| crystal | symmetry | case | theory | mean density of states in a window of roughly ±0.4 eV centred on EF [states/eV per atom] |
|---|---|---|---|---|
| Ba₅CaMg₄ | P4/mmm | Al-on-Mg substitution (Al_Mg) (site 2 of 2), 1 in every 16 substituted | BEEF-vdW | 1.095 |